{"compound": "a-HfO2 with a surface OH coverage of 6.7 per nm²", "system": "reaction [C4H7O2]* + HfCl4 → Cl* + [C4H7O2]HfCl3* at a full inhibitor layer of butanoic acid (bound by nPrCOOH + OH* → C4H7O2* + H2O; 5.0 per nm²), lateral cell area: 1.19 nm²", "method": "HSE06-D3(BJ)//r²SCAN+rVV10", "remark": "not checked against measurements; in the adsorbed product the ligand only bridges to the surface; one patch of a glass that a learned potential made", "ΔE_rxn (separated reactants → adsorbed products) [eV]": -0.27}
{"compound": "Ru(10-10) (clean surface)", "system": "bis(ethylcyclopentadienyl)ruthenium adsorbed on a full inhibitor layer of (dimethylamino)trimethylsilane (bound by SiMe3(NMe2) → SiC5H14N* + ½ H2; 2.2 per nm²), lateral cell area: 0.92 nm²", "method": "transition-state theory on rev-vdW-DF2//r²SCAN+rVV10", "remark": "not checked against measurements; its electronic state is in doubt; r2SCAN+rVV10's magnetism here may be an artefact; with estimated vibrations", "activation energy for molecular desorption from the Arrhenius equation at 250 °C [eV]": 0.85, "log10 of the molecular desorption rate constant in s⁻¹ at 150 °C": 8.1, "log10 of the molecular desorption rate constant in s⁻¹ at 250 °C": 10.0, "log10 of the molecular desorption rate constant in s⁻¹ at 350 °C": 11.3}
{"compound": "pristine TiN(100)", "system": "tricarbonyl(1,3-cyclohexadiene)ruthenium adsorbed on a full inhibitor layer of aniline (bound by aniline → C6H6N* + ½ H2; 4.5 per nm²), lateral cell area: 1.78 nm²", "method": "rev-vdW-DF2//r²SCAN+rVV10", "remark": "not checked against measurements", "molecular adsorption energy (negative if bound) [eV]": -0.42}
{"compound": "W(110) (clean surface)", "system": "reaction [C4H9S]* + Ta(NMe2)5 → NMe2* + [C4H9S]Ta(NMe2)4 (Ta(NMe2)5 = pentakis(dimethylamido)tantalum) at a full inhibitor layer of butanethiol (bound by BuSH → C4H9S* + ½ H2; 6.1 per nm²), lateral cell area: 1.48 nm²", "method": "rev-vdW-DF2//r²SCAN+rVV10", "remark": "not checked against measurements; a surface atom is drawn up, over an unknown barrier; an inhibitor lifts off the surface, over an unknown barrier; from a constrained structure, not a true saddle", "saddle-point energy relative to the isolated reactants [eV]": 9.93, "ΔE‡ (from the adsorbed state) [eV]": 10.40}
{"compound": "amorphous SiO2 with 4.1 OH per nm²", "system": "reaction [C6H5O]* + Ru(tmm)(CO)3 → [C6H5O]Ru(tmm)(CO)2* + CO (Ru(tmm)(CO)3 = tricarbonyl(trimethylenemethane)ruthenium) at a full inhibitor layer of phenol (bound by phenol + OH* → C6H5O* + H2O; 4.1 per nm²), 1.45 nm² cell, gas at 10 Pa", "method": "transition-state theory on HSE06-D3(BJ)//r²SCAN+rVV10", "remark": "not checked against measurements; from a constrained structure, not a true saddle; one patch of a glass that a learned potential made; the slab has a lower form; with estimated vibrations", "Arrhenius activation energy at 250 °C, relative to the adsorbed state [eV]": 4.75, "base-10 logarithm of the unimolecular rate constant from the adsorbed state in s⁻¹ at 250 °C": -33.9, "log10 of the probability of reaction per gas-surface collision at 250 °C": -47.3}
{"compound": "bare Cu(111)", "system": "reaction [C6H13S]* + Ru(tmm)(CO)3 → [C6H13S]Ru(tmm)(CO)2* + CO (Ru(tmm)(CO)3 = tricarbonyl(trimethylenemethane)ruthenium) at a full inhibitor layer of hexanethiol (bound by HexSH → C6H13S* + ½ H2; 6.1 per nm²), less one molecule per cell,, 1.48 nm² cell, gas at 10 Pa", "method": "transition-state theory on rev-vdW-DF2//r²SCAN+rVV10", "remark": "not checked against measurements; a structure isn't fully relaxed; from a constrained structure, not a true saddle; with estimated vibrations", "base-10 logarithm of the unimolecular rate constant from the adsorbed state in s⁻¹ at 250 °C": -21.7, "log10 of the probability of reaction per gas-surface collision at 250 °C": -35.6}
{"compound": "Si(100)-(2×1) with one Si–OH and one Si–H per dimer and all Si–OH sites along the same edge of the row", "system": "methoxo(methyl)bis(methylcyclopentadienyl)hafnium adsorbed, lateral cell area: 1.18 nm²", "method": "transition-state theory on ωB97M-V//r²SCAN+rVV10", "remark": "not checked against measurements", "activation energy for molecular desorption from the Arrhenius equation at 250 °C [eV]": 1.02, "log10 of the molecular desorption rate constant in s⁻¹ at 150 °C": 7.9, "log10 of the molecular desorption rate constant in s⁻¹ at 250 °C": 10.3, "log10 of the molecular desorption rate constant in s⁻¹ at 350 °C": 11.9, "log10 of the molecular desorption rate constant in s⁻¹ at 450 °C": 13.0}